Computed values

PET-OMAD, anharmonic (SCPH), on a structure that the potential relaxed and DFT didn't gives Rb3RhF6 in Fm-3m (temperature: 300) a lowest temperature of dynamical stability from SCPH with an MLIP of 1030 K.